Simulation summary

Cs2BiReO6 (space group C2/c) by r2SCAN → electronic dielectric constant 2.99, lowest optical phonon frequency at Γ -26 1/cm, highest optical phonon frequency for q → 0 including the nonanalytic term 993 1/cm
NaCl-type silver monoiodide by r2SCAN → electronic dielectric constant 6.45, lowest optical phonon frequency at Γ 58 1/cm, highest optical phonon frequency for q → 0 including the nonanalytic term 96 1/cm, frequency of Ag vibrating in phase with its periodic images 54 1/cm [observed: AgI (zinc blende, F-43m): electronic permittivity = 4.72]
anti-Ruddlesden-Popper Ca4Sb2O (space group I4/mmm) by r2SCAN → electronic dielectric constant 7.71
tetragonal ScTiNbO6 (space group P4_2) by r2SCAN → electronic dielectric constant 5.53, lowest optical phonon frequency at Γ 78 1/cm, highest optical phonon frequency for q → 0 including the nonanalytic term 832 1/cm, average polar-mode frequency ⟨ω⟩ 215 1/cm
LiCdBO3 (space group P-6) by r2SCAN → electronic dielectric constant 3.15, lowest optical phonon frequency at Γ 49 1/cm, highest optical phonon frequency for q → 0 including the nonanalytic term 1359 1/cm
Rb2(N3)I (space group P4/mbm) by r2SCAN → electronic dielectric constant 2.80
hexagonal KGe3TaO9 (space group P-6c2) by r2SCAN → electronic dielectric constant 3.01, lowest optical phonon frequency at Γ 62 1/cm, highest optical phonon frequency for q → 0 including the nonanalytic term 987 1/cm, average polar-mode frequency ⟨ω⟩ 146 1/cm
α-barium aluminum pentafluoride by r2SCAN → electronic dielectric constant 2.21, lowest optical phonon frequency at Γ 42 1/cm, highest optical phonon frequency for q → 0 including the nonanalytic term 733 1/cm
tetragonal KMgAs (space group P4/nmm) by r2SCAN → electronic dielectric constant 5.87, lowest optic-mode frequency ω_opt,min 102 1/cm, highest optical phonon frequency for q → 0 including the nonanalytic term 306 1/cm, frequency of K vibrating in phase with its periodic images 110 1/cm
orthorhombic K2PdTe2 (space group Immm) by r2SCAN → electronic dielectric constant 6.79
rhombohedral KScSe2 (space group R-3m) by PBEsol → electronic dielectric constant 6.73, lowest optical phonon frequency at Γ 107 1/cm, highest optical phonon frequency for q → 0 including the nonanalytic term 290 1/cm, static birefringence 1.42, ω_min of the polar optical modes 107 1/cm
tetragonal Ag2AlBS4 (space group I-4) by r2SCAN → electronic dielectric constant 6.06, lowest optical phonon frequency at Γ 37 1/cm, highest optical phonon frequency for q → 0 including the nonanalytic term 635 1/cm
SrBiO2Br (space group Cmcm) by HSE06 → electronic dielectric constant 3.93, lowest optical phonon frequency at Γ 55 1/cm, highest optical phonon frequency for q → 0 including the nonanalytic term 597 1/cm
CaMg2GaN3 (space group P63/mmc) by r2SCAN → electronic dielectric constant 6.57, lowest optical phonon frequency at Γ -156 1/cm, highest optical phonon frequency for q → 0 including the nonanalytic term 690 1/cm
Ba2AgSb (space group Fm-3m) by HSE06 → electronic dielectric constant 20.23, lowest optical phonon frequency at Γ 58 1/cm, highest optical phonon frequency for q → 0 including the nonanalytic term 116 1/cm
NaAlF4 (space group Pnma) by r2SCAN → electronic dielectric constant 1.85, lowest optic-mode frequency ω_opt,min 55 1/cm, highest optical phonon frequency for q → 0 including the nonanalytic term 782 1/cm, inverse effective dielectric constant (1/ε∞ − 1/ε_0) 0.397